| Crystal | Space group | Functional | Remark | Highest Γ-point phonon frequency [cm⁻¹] |
|---|---|---|---|---|
| rhombohedral Mn₆SbO₁₂ | R-3 | r²SCAN+U | without LO-TO splitting | 744 |